Computed values

formula  symmetry  case  method  remark  net magnetization [μ_B/atom]  experiment
Ba2MnS3  Pnma  at the lattice parameters of Ba2ZnS3  PBEsol  -  0.8  -
Y3CoZn2  P4/mmm  at 3 GPa  r2SCAN  -  0.1  -
TiMnTe4  P-3m1  -  LDA  -  0.4  -
PuOs2Ge2  I4/mmm  -  PBEsol+SOC  -  0.9  -
UFeS3  Cmcm  +1.6% uniaxial strain parallel to [001]  OFR2  -  0.4  -
Ce2CuO4  I4/mmm  -  LDA  -  0.2  -
Co  Pm-3n  -  r2SCAN  -  1.9  Co (phase not stated): saturation moment per atom = 1.72 μB (saturation, low temperature)
Co5Ni  Cmmm  -  HSEsol  -  1.7  -
Ba2CoAu  R3m  on the lattice of Ba2IrAu  PBEsol  -  0.2  -
SrMnWO6  P312  -  TM  -  0.3  -
LaMnGe  Pmmn  spins up-down-up-down  LDA  -  0.0  -
CoTaMo4  Cmmm  -  PBEsol  -  0.3  -
Ca2V3O8  C2/m  +1.5% equibiaxial strain in (001), other strain components zero  HSE06  -  0.2  -
H2V2O5  C2/m  +1.2% biaxial strain in the (001) plane  PBEsol  -  0.2  -
FePtNi4  C2/m  -  MVS  -  1.1  -
CsMnFeCl6  P-31c  -  SOGGA  not the ground state; doubtful: the smearing may have much effect on the result  1.1  -
CoRuAg16  C2/m  -  r2SCAN  -  0.2  -
CoRu2Sb  Fm-3m  -  HSE06  -  0.6  -
Ir2Co3PtAl2  Pmmm  -0.5% biaxial strain parallel to (001)  r2SCAN  -  0.8  -
Rb2MnBr4  Fmmm  +1% uniaxial strain parallel to [001]  PBEsol  -  0.0  -
manganese telluride  I-4m2  -  HSE12s  -  0.0  -
Co3CuInSb  P3m1  -  WC  -  0.2  -
CrFeIr2  Pmmm  -  PBEsol  -  0.5  -
Co2Pd2Ni3  R3m  -  r2SCAN  -  0.9  -
MoFe5  P-62m  -  LDA  -  0.0  -
Cs3RbIr2Cl2Br10  Pmm2  at 4 GPa  PBEsol  doubtful: the smearing may have much effect on the result  0.1  -
Na2ScTiO4  P2/m  +0.8% biaxial strain parallel to (001)  TASK  -  0.1  -
CrZrN2  C2/m  ↑↑↓  WC  -  0.2  -
Co3CuAg4  P3m1  -  HISS  -  0.8  -
CoNi6Sb  P4/mmm  +1% biaxial strain in the (110) plane  PBEsol  -  0.5  -
TiVO4  Pmn21  -  HSE06  -  0.2  -
VNb2Cr2N5  Imm2  -  PBEsol  -  0.5  -